| compound | symmetry | case | theory | result |
|---|---|---|---|---|
| NpIrSn | P-62m | - | PBEsol+SOC | near-Fermi-level density of states (DOS, window half-width ≈ 0.2 eV) 1.879 states/eV per atom; maximum local spin moment 2.985 Bohr magnetons; largest absolute orbital contribution to an atom's magnetic moment 2.987 Bohr magnetons |
| MgCoAs | Pnma | (010) surface, 3.9 Å film | LDA | near-Fermi-level density of states (DOS, window half-width ≈ 0.2 eV) 0.748 states/eV per atom |
| BaCu$_{4}$P$_{2}$(110) slab | C2/m, #12 | 7.6-Å-thick slab | r2SCAN+SOC | near-Fermi-level density of states (DOS, window half-width ≈ 0.2 eV) 0.279 states/eV per atom |
| Sc$_{6}$Zr$_{2}$Ag | - | (10-10)-cut slab, ~15 Å thick, indexed on the ordered crystal's axes | HSE06 | near-Fermi-level density of states (DOS, window half-width ≈ 0.2 eV) 1.089 states/eV per atom |
| TaW$_{5}$(110) slab | C2/m, #12 | 9.0-Å-thick slab | r2SCAN+SOC | near-Fermi-level density of states (DOS, window half-width ≈ 0.2 eV) 0.686 states/eV per atom |
| Ni2Ga2Al | P-3m1 | (11-20) surface, 6.0 Å film | PBEsol | near-Fermi-level density of states (DOS, window half-width ≈ 0.2 eV) 0.489 states/eV per atom |
| Ge$_{2}$SbTe$_{4}$ | C2/m, #12 | - | r2SCAN | near-Fermi-level density of states (DOS, window half-width ≈ 0.2 eV) 0.396 states/eV per atom |
| CaHfIr | P4/nmm | (100) surface, 6.7 Å film | TM | near-Fermi-level density of states (DOS, window half-width ≈ 0.2 eV) 1.107 states/eV per atom |
| PdPtGe | P3m1, #156 | - | r2SCAN | near-Fermi-level density of states (DOS, window half-width ≈ 0.2 eV) 0.280 states/eV per atom |
| TiNbAl(11-20) slab | P6$_{3}$/mmc, #194 | 9.2-Å-thick slab | r2SCAN+rVV10 | near-Fermi-level density of states (DOS, window half-width ≈ 0.2 eV) 0.876 states/eV per atom |
| Ba$_{5}$O$_{4}$ | I4/m, #87 | - | HLE17 | near-Fermi-level density of states (DOS, window half-width ≈ 0.2 eV) 0.367 states/eV per atom |
| Co2Ag2Cu | - | (001) film, about 11 Å thick (on the ordered crystal's own axes), with Ni for the outermost Ag | PBEsol | near-Fermi-level density of states (DOS, window half-width ≈ 0.2 eV) 1.064 states/eV per atom; spin polarisation of the electronic states near the Fermi level -69.00 %; maximum local spin moment 1.775 Bohr magnetons |
| TiTa$_{2}$NbMo$_{4}$ | R-3m, #166 | - | HSE12 | near-Fermi-level density of states (DOS, window half-width ≈ 0.2 eV) 0.823 states/eV per atom |
| La$_{2}$Rh$_{2}$Zn(001) slab | C2/c, #15 | 7.7-Å-thick slab | HSE06 | near-Fermi-level density of states (DOS, window half-width ≈ 0.2 eV) 0.407 states/eV per atom |
| Ba$_{2}$AuSe | Cmcm, #63 | - | HISS | near-Fermi-level density of states (DOS, window half-width ≈ 0.2 eV) 0.485 states/eV per atom |
| BaPdP(110) slab | I4$_{1}$md, #109 | 12.4-Å-thick slab | rev-vdW-DF2 | near-Fermi-level density of states (DOS, window half-width ≈ 0.2 eV) 0.551 states/eV per atom |